[PET-OMat-S (machine-learned potential)] intermetallic Nb₂IrCo₅ [Amm2, no. 38]: compression modulus = 225 GPa
[PET-OMAD-S (machine-learned potential)] ordered KNa₀.₅Li₀.₅ZnS₂ [C222, no. 21]: compression modulus = 29 GPa
[GGA-PBEsol] CHfMoN [P6̄, no. 174]: compression modulus = 261 GPa
[GGA-PBEsol] BaLa₂O₄ (barium lanthanum oxide) [Fd3̄m, no. 227]: compression modulus = 95 GPa
[PET-OMAD-S (machine-learned potential)] intermetallic BaPt₃Ga₄ [P4/mmm, no. 123]: compression modulus = 94 GPa
[SG4] MgBeSe2 [I-42d]: compression modulus = 62 GPa
[SevenNet-0 (machine-learned potential)] Ca₃Sn₂PbSe₆ (calcium tin lead selenide) [C2/m, no. 12]: compression modulus = 46 GPa
[PBE0+SOC] Sr4N2HI [R-3m]: compression modulus = 44 GPa
[PET-OMAD-S (machine-learned potential)] TiInSi (titanium indium silicide) [Cmcm, no. 63]: compression modulus = 107 GPa
[PET-OMat-S (machine-learned potential)] Ca3LaFe4C4 [I4mm]: compression modulus = 58 GPa
[PET-OMat-S (machine-learned potential)] intermetallic IrCu [I4₁/amd, no. 141]: compression modulus = 233 GPa
[PET-MAD-S 1.6 (machine-learned potential)] BaPb₃F₈ (barium lead fluoride) [Pm3̄m, no. 221]: compression modulus = 72 GPa
[GFN1-xTB (tight binding)] Al₃AsP₂ [I4̄m2, no. 119]: compression modulus = 69 GPa
[GGA-PBEsol] In8P7As [F-43m]: compression modulus = 65 GPa
[PET-MAD-S 1.6 (machine-learned potential)] HfPtGe (hafnium platinum germanide) [P6̄2m, no. 189] (remark: doubtful: the cell is unstable against strain in DFT): compression modulus = 164 GPa
[HSE] intermetallic YSc₂Al₆ [P6/mmm, no. 191]: compression modulus = 83 GPa
[GGA-PBEsol] intermetallic ZrCu₂Sn [Fm3̄m, no. 225]: compression modulus = 130 GPa
[GGA-PBEsol] intermetallic Co₃NiCu₈ [P3̄m1, no. 164]: compression modulus = 189 GPa
[PET-OMat-S (machine-learned potential)] Zr2NiAs4 [P-4m2]: compression modulus = 117 GPa
[r²SCAN] half-Heusler FeTeTi: compression modulus = 158 GPa
[PET-OMAD-S (machine-learned potential)] MoAlSb (molybdenum aluminum antimonide) [I4mm, no. 107]: compression modulus = 149 GPa
[GGA-PBEsol] BaIS₆Tl [P6̄m2, no. 187]: compression modulus = 21 GPa
[LDA] RhPtSi (rhodium platinum silicide) [F4̄3m, no. 216]: compression modulus = 251 GPa
[BEEF-vdW] AsBeCs₂PRb₂ [R3m, no. 160]: compression modulus = 13 GPa